Calculated properties

Compound	Space group	Case	Theory	Remark	Result
sapphire (Al2O3)	-	(Ge_Al–Hf_Al) defect complex, charge +1, spin 1/2, about C3 symmetry	PBEsol on HSE06 geometries	this charge is never the stable one	net spin on all the Al atoms 0.03 electrons; net spin on all the Ge atoms 0.36 electrons; net spin on all the Hf atoms 0.02 electrons; net spin on all the O atoms 0.58 electrons
wurtzite AlN	P6_3mc	(Mg_Al–Zn_Al) defect complex, charge +1, spin 3/2, about C1 symmetry	HSE06	the ground state is unsure	net spin on all the Al atoms 0.00 electrons; net spin on all the Mg atoms 0.04 electrons; net spin on all the N atoms 2.87 electrons; net spin on all the Zn atoms 0.10 electrons